Calculated properties

At the DFT-LDA level, a sheet of Bi2Sb2STe5 in P2/m (1 layer) shows a me* of 0.10 m₀.

According to r2SCAN meta-GGA, the I_Te defect (site 1 of 2) in CdZn7S6Te2 in P3m1 (16.7% I doping) has a length of lattice vector a of 3.996 Å, a lattice parameter c of 26.28 Å, an average of the 4 shortest interatomic distances from the doping site of 2.814 Å and a per-atom volume change ΔV/V0 of 1.329 %.

At the MACE-MPA-0 (machine-learned potential) level, MgScGa in F-43m shows a formation energy of -0.27 eV/atom.

According to HSE06 hybrid DFT, the (100) surface of La2Ag2O5 in C2/m (6.1 Å film) (remark: doubtful) has a work function of 4.88 eV.